Computed values

We ran SevenNet-0 (machine-learned potential) on Nb2PbS [Imm2] and found that its lowest zone-centre optic mode frequency (negative when imaginary) is 53.85 cm^-1.